First-principles data

r2SCAN+rVV10 gives BiHfSe [C2/m] an intensity reflection coefficient at 450 nm of 42 %, an intensity reflection coefficient at 550 nm of 45 %, an intensity reflection coefficient at 633 nm of 50 % and an intensity reflection coefficient at 650 nm of 51 %.
r2SCAN+rVV10 predicts that monoclinic La4BiTe2S [P2/m, No. 10] has an intensity reflection coefficient at 450 nm of 29 %, an intensity reflection coefficient at 550 nm of 25 %, an intensity reflection coefficient at 633 nm of 22 % and an intensity reflection coefficient at 650 nm of 22 %.